r2SCAN gives HgSrS2 [Pnnm] a ΔEf of -1.37 eV atom⁻¹.
r2SCAN+U gives W8Cu8BiBa15O48 [P1] a ΔEf of -2.43 eV atom⁻¹.
r2SCAN predicts that Cu4GeS4 [P21/c] has a ΔEf of -0.33 eV atom⁻¹.
r2SCAN gives GaCsTeS [C2/m] a ΔEf of -1.06 eV atom⁻¹.